Simulation summary

rev-vdW-DF2 predicts that an ordered monolayer of the silanetriol C11H24O3Si (O-H* + R-Si(OH)3 → O-Si(OH)2R* + H2O, R = undec-10-enyl) on (0001)-oriented alpha-quartz SiO2 substrate with 9.7 geminal surface hydroxyls per nm² (3.25 molecules/nm², 2 per cell) (remark: this kind of calculation missed its lab check; such changes were mostly too negative; the silanes aren't cross-linked; includes a rearrangement of the surface) has a coating-induced vacuum level shift without band bending of -0.56 eV. rev-vdW-DF2 predicts that an ordered monolayer of the carboxylic acid C12H24O3 (R-COOH → RCOO* + ½ H2, R = 11-hydroxyundecyl) on bare W(110) (3.54 molecules per nm², 1 per cell) (remark: this kind of calculation missed its lab check; such changes were mostly too negative; a carboxylate has bent over, and binds through its carbon too) has a change in work function after coating (Δφ) of -1.73 eV. r²SCAN+rVV10 on rev-vdW-DF2 geometries predicts that an ordered monolayer of the phosphonic acid C4H11O3P (R-PO(OH)2 → RPO3H* + ½ H2, R = butyl) on clean Cu(100) (3.94 molecules/nm², 1 per cell) (remark: this kind of calculation missed its lab check; such changes were mostly too negative) has a change in work function after coating (Δφ) of -1.34 eV. BEEF-vdW on rev-vdW-DF2 geometries gives an ordered monolayer of the thiol C6HF5S (R-SH → RS* + H*, R = pentafluorophenyl, H* on a surface anion) on clean monoclinic HfO2(-111) (2.29 molecules/nm², 1 per cell) (remark: this kind of calculation missed its lab check; such changes were mostly too negative) a coating-induced vacuum level shift without band bending of 0.28 eV. rev-vdW-DF2 predicts that an ordered monolayer of the phosphonic acid C12H11O3P (R-PO(OH)2 → RPO3H* + ½ H2, R = biphenyl-4-yl) on bare Ru(0001) (4.54 molecules per nm², 2 per cell) (remark: this kind of calculation missed its lab check; such changes were mostly too negative) has a change in work function after coating (Δφ) of -2.80 eV. r²SCAN+rVV10 on rev-vdW-DF2 geometries gives an ordered monolayer of the alcohol C12H26O (R-OH → RO* + ½ H2, R = dodecyl) on bare Mo(110) (3.58 molecules per nm², 1 per cell) (remark: this kind of calculation missed its lab check; such changes were mostly too negative) a change in work function after coating (Δφ) of -1.73 eV. rev-vdW-DF2 predicts that an ordered monolayer of the carboxylic acid C3H6O2 (R-COOH → RCOO* + H*, R = ethyl, H* on a surface anion) on TiO2 (anatase, (101) surface, no adsorbates) (2.58 molecules/nm², 1 per cell) (remark: this kind of calculation missed its lab check; such changes were mostly too negative) has a coating-induced vacuum level shift without band bending of -1.56 eV. r²SCAN+rVV10 on rev-vdW-DF2 geometries gives an ordered monolayer of the phosphonic acid C12H11O3P (R-PO(OH)2 → RPO3H* + H*, R = biphenyl-4-yl, H* on a surface anion) on adsorbate-free Cu2O(111) (3.23 molecules/nm², 1 per cell) (remark: this kind of calculation missed its lab check; such changes were mostly too negative; a non-stoichiometric surface may be more stable; includes a rearrangement of the surface) a coating-induced vacuum level shift without band bending of -0.91 eV. rev-vdW-DF2 gives an ordered monolayer of the alkene C14H25F3 (Si-H* + R-CH=CH2 → Si-CH2CH2R*, R = 12,12,12-trifluorododecyl) on hydrogen-terminated silicon (100) 2×1 surface with one hydrogen atom on every dimer atom (3.38 molecules/nm², 2 per cell) (remark: this kind of calculation missed its lab check; such changes were mostly too negative) a coating-induced vacuum level shift without band bending of 0.50 eV. BEEF-vdW on rev-vdW-DF2 geometries gives an ordered monolayer of the carboxylic acid C12H22O2 (R-COOH → RCOO* + H*, R = undec-10-enyl, H* on a surface anion) on bare α-Al2O3(0001) (2.56 molecules per nm², 1 per cell) (remark: this kind of calculation missed its lab check; such changes were mostly too negative) a coating-induced vacuum level shift without band bending of -1.02 eV. r²SCAN+rVV10 on rev-vdW-DF2 geometries gives an ordered monolayer of the thiol C11H25NS (R-SH → RS* + ½ H2, R = 11-aminoundecyl) on clean Au(111) (4.58 molecules/nm², 1 per cell) (remark: this kind of calculation missed its lab check; without the metal adatoms that real thiolates bind; such changes were mostly too negative; without the herringbone reconstruction) a change in work function after coating (Δφ) of -1.89 eV. r²SCAN+rVV10 on rev-vdW-DF2 geometries gives an ordered monolayer of the alcohol C12H26O (R-OH → RO* + H*, R = dodecyl, H* on a surface anion) on bare monoclinic WO3(001) (1.84 molecules per nm², 1 per cell) (remark: this kind of calculation missed its lab check; such changes were mostly too negative; protons moved, so the layer isn't quite the equation's product) a coating-induced vacuum level shift without band bending of -1.10 eV.